DFT results

2H-BaNiO3 (space group P63/mmc), Ti substituting for Ni, 1 in 6 by r2SCAN -> unit-cell edge length a 5.682 Å, cell length c 4.806 Å, ⟨d⟩ from the doped site to its 6 NNs 1.957 Å, volumetric strain based on volume per atom 1.728 %
MgRuAs (space group #189) by HSE06 -> average DOS within approximately ±0.4 eV of the Fermi level 0.321 states/eV per atom